crystal & symmetry & system & method & highest power factor normalised by the relaxation time at 300 K with a Seebeck coefficient of magnitude no less than 100 microvolts per K [×10¹⁰ W/(m K² s)] \\
\hline
AgScSe2 & P-3m1, #164 & holes & HSE06 + spin-orbit coupling & 2.3 \\